Computed values

With DFT-HSE06, we obtain for an N DB (backed by 2 Si) near the Si(001)/nitrided SiO2 interface (1.9 Å into the amorphous SiO2 from interface 2, total charge 0, reaction: N-H + H′2 → N-H′ + HH′) (remark: one path at one site in one model; this method missed its lab check) a forward reaction barrier of 3.60 eV, an ETS − EFS of 3.60 eV and an energy change of the reaction (products minus reactants) of 0.00 eV. Calculations on a regular O atom near the interface of amorphous Al2O3 on amorphous In3GaZn2O8 (0.4 Å into the amorphous Al2O3 from interface 2, total charge +1, reaction: O-H → H on another O, sought towards the channel's middle) with HISS (remark: one path at one site in one model; not checked against measurements) yield a forward reaction barrier of 0.76 eV, an ETS − EFS of 1.32 eV and an energy change of the reaction (products minus reactants) of -0.55 eV. With RPBE, we obtain for a Si dangling bond (backed by three O) near the interface of SiO2 on Si0.75Ge0.25(110) strained to Si (4.3 Å into the amorphous SiO2 from interface 2, total charge 0, reaction: Si• + H2O → Si-OH + H) (remark: one path at one site in one model; an end point may not be fully relaxed; not checked against measurements) a forward reaction barrier of 0.04 eV, an ETS − EFS of 0.47 eV and an energy change of the reaction (products minus reactants) of -0.43 eV. Calculations on an O vacancy near the interface of amorphous SiO2 on amorphous InGaZnO4 (model 2) (1.8 Å into the amorphous SiO2 from interface 1, total charge 0, reaction: Si-Si + HF → Si-F + H-Si) with r²SCAN+rVV10 (remark: one path at one site in one model; may include a change elsewhere in the stack; the reactants have a lower arrangement; not checked against measurements) yield a forward reaction barrier of 0.97 eV and an energy change of the reaction (products minus reactants) of -2.87 eV. With DFT-r2SCAN, we obtain for an O vacancy near the interface of orthorhombic HfO2(100) on amorphous SiO2 (0.3 Å into the orthorhombic HfO2 from interface 1, total charge +1, reaction: H in the O vacancy → the vacancy + H on a nearby anion) (remark: one path at one site in one model; not checked against measurements) a forward reaction barrier of 1.27 eV, an ETS − EFS of 0.68 eV and an energy change of the reaction (products minus reactants) of 0.59 eV. With r²SCAN+rVV10, we obtain for an unsaturated bond on a C atom bonded to three Si atoms, close to the interface of SiO2 on 4H-SiC(11-20) (0.8 Å into the 4H-SiC from interface 1, total charge 0, reaction: C• + H2 → C-H + H) (remark: one path at one site in one model; the same calculation in HSE06 missed its lab check) a forward reaction barrier of 0.34 eV, an ETS − EFS of 0.37 eV and an energy change of the reaction (products minus reactants) of -0.03 eV. With DFT-HSE06, we obtain for a regular Si-Si bond near the interface of SiO2 on relaxed Si0.25Ge0.75(001) (0.7 Å into the Si0.25Ge0.75 from interface 2, total charge 0, reaction: Si-Si + H2 → Si-H + H-Si) (remark: one path at one site in one model; a route with other bond changes is lower; not checked against measurements) a forward reaction barrier of 1.69 eV and an ETS − EFS of 2.04 eV. Calculations on Si dangling-bond defect of the N_2O≡Si type near the interface of Si4O5N2 on Si(001) (1.9 Å into the amorphous Si4O5N2 from interface 1, total charge 0, reaction: Si-H + H′2 → Si-H′ + HH′) with DFT-HSE06 (remark: one path at one site in one model; not checked against measurements) yield a forward reaction barrier of 2.76 eV, an ETS − EFS of 2.78 eV and an energy change of the reaction (products minus reactants) of -0.02 eV. Calculations on O vacancy near the amorphous Al2O3/amorphous InGaZnO4 interface (1.5 Å into the amorphous InGaZnO4 from interface 1, total charge +1, reaction: H in the O vacancy → the vacancy + H on a nearby anion) with DFT-r2SCAN (remark: one path at one site in one model; not checked against measurements) yield a forward reaction barrier of 1.41 eV, an ETS − EFS of 1.03 eV and an energy change of the reaction (products minus reactants) of 0.38 eV. Calculations on a threefold-coordinated Si atom with one dangling bond and three N neighbours, near the interface between Si3N4 and the polar faces of GaN (1.0 Å into the amorphous Si3N4 from interface 2, the N face, (000-1), of GaN against Si3N4, total charge +1, reaction: Si-H + H on an anion → bare Si + H2) with DFT-r2SCAN (remark: one path at one site in one model; the bonds that change differ from those named; not checked against measurements) yield a forward reaction barrier of 1.87 eV, an ETS − EFS of 0.37 eV and an energy change of the reaction (products minus reactants) of 1.50 eV. Calculations on V_O near an interface of HfO2/SiO2/Si(001) (0.1 Å into the amorphous HfO2 from interface 2, the first interface of SiO2 with HfO2, total charge +1, reaction: H in the O vacancy → the vacancy + H on a nearby anion) with DFT-HSE06 (remark: one path at one site in one model; not checked against measurements) yield a forward reaction barrier of 1.86 eV. Calculations on a normal As–As bond in the vicinity of the In0.5Ga0.5As(001)/Al2O3 interface (In0.5Ga0.5As with As termination) (1.2 Å into the In0.5Ga0.5As from interface 1, the upper As-terminated (001) face of In0.5Ga0.5As against Al2O3, total charge 0, reaction: among the atoms of As-As + H2O, a step that breaks As-Al and O-H and forms As-H) with HISS (remark: one path at one site in one model; a more direct path may be much lower; not checked against measurements) yield a forward reaction barrier of 0.56 eV and an ETS − EFS of 1.08 eV.